Calculated properties

At the r2SCAN + transition-state theory with r2SCAN vibrations level, a Hf_i center in HfAl3 [I4/mmm, No. 139] (Strukturbericht D0_22) (remark: this method missed its lab check on diffusion in compounds; its lowest form is Hf on Al's site plus Al interstitial; a lower path may exist) shows a log10 of the defect's own diffusion coefficient in cm²/s at 300 °C (in the basal plane) of -15.9.
According to RPBE + transition-state theory with r2SCAN vibrations, the W atom adsorbed on Si-terminated WSi2(112) (C11b phase) (surface atoms displaced to the lowest-energy structure found in the as-cut cell) (remark: the same calculation in r2SCAN missed its lab check on pure metals' adatoms; its lowest form is W on Si's site plus Si adatom; a lower path may exist; may depend on the cell's size; uses lower magnetic states in which it wasn't relaxed; this form of the face wouldn't be stable in equilibrium) has a log10 of the defect's own diffusion coefficient in cm²/s at 300 °C (across [11-1]) of -12.8.
According to PBEsol + transition-state theory with r2SCAN vibrations, the Ti adatom on a C54 TiSi2(011) slab terminated by Si atoms (top atoms shifted to the lowest form found in the cut's own cell, with a the shortest axis and c the longest) (remark: the same calculation in r2SCAN missed its lab check on pure metals' adatoms; its lowest form is Si vacancy plus Si adatom plus Ti adatom; a lower path may exist; a lower form of the defect may exist; this form of the face wouldn't be stable in equilibrium) has a log10 of the defect's own diffusion coefficient in cm²/s at 300 °C (across [-100]) of -14.0, a log10 of the surface mass-transport diffusivity δD in cm³/s at 100 °C (across [-100], stoichiometric crystal) of -33.7, a log10 of the surface mass-transport diffusivity δD in cm³/s at 300 °C (across [-100], stoichiometric crystal) of -25.3 and a log10 of the surface mass-transport diffusivity δD in cm³/s at 400 °C (across [-100], stoichiometric crystal) of -23.0.
At the RPBE + transition-state theory with r2SCAN vibrations level, the Si vacancy on Si-terminated C11b MoSi2(112) (top atoms shifted to the lowest form found in the cut's own cell) (remark: the same calculation in r2SCAN missed its lab check on pure metals' adatoms; may depend on the cell's size; this form of the face wouldn't be stable in equilibrium) shows a log10 of the defect's own diffusion coefficient in cm²/s at 300 °C (across [11-1]) of -4.3.
At the r2SCAN + transition-state theory with r2SCAN vibrations level, the Ir adatom on fcc Ir(210) (ideal cut) (remark: this method missed its lab check; this ideal face wouldn't be stable in equilibrium) shows a log10 of the defect's own diffusion coefficient in cm²/s at 300 °C (across [001]) of -15.9.